{"compound": "surface-hydroxylated (-111)-oriented monoclinic HfO2 carrying 2.3 terminally bound and 2.3 bridged OH per nm²", "system": "tetrakis(dimethylamido)hafnium adsorbed on a full inhibitor layer of (dimethylamino)trimethylsilane (bound by SiMe3(NMe2) + H* → SiC3H9* + C2H7N; 3.1 per nm²), less one molecule per cell,, 1.31 nm² cell, gas at 10 Pa", "method": "transition-state theory on rev-vdW-DF2//r2SCAN+rVV10", "remark": "not checked against measurements; the reference layer relaxed to a lower form; with estimated vibrations", "log10 of the equilibrium fractional coverage by the intact molecule, ignoring reactions (250 °C)": -10.6}
{"compound": "pristine Cu(111)", "system": "bis(2,4-dimethylpentadienyl)ruthenium adsorbed on a full inhibitor layer of aniline (bound by aniline → C6H6N* + ½ H2; 5.4 per nm²), less one molecule per cell,, 1.48 nm² cell, gas at 10 Pa", "method": "transition-state theory on rev-vdW-DF2//r2SCAN+rVV10", "remark": "not checked against measurements; with estimated vibrations", "log10 of the equilibrium fractional coverage by the intact molecule, ignoring reactions (250 °C)": -10.9}